Simulation summary

tetragonal zircon BiVO4, temperature: 1200 by PET-MAD corrected by r²SCAN → max(αa, αb, αc) − min(αa, αb, αc) for 300–1200 K (MD, DFT-corrected potential) 9.1 ppm/K, absolute value of the average linear CTE (300–1200 K) 10.3 ppm/K
Li4Br3Cl (I-42m) by PBEsol, quasi-harmonic to first order → direction-averaged linear CTE at 300 K from PBEsol 21.6 ppm/K, PBEsol Grüneisen parameter γ at 300 K 0.85, isochoric thermal pressure coefficient at 300 K calculated with the PBEsol functional 1.34 MPa/K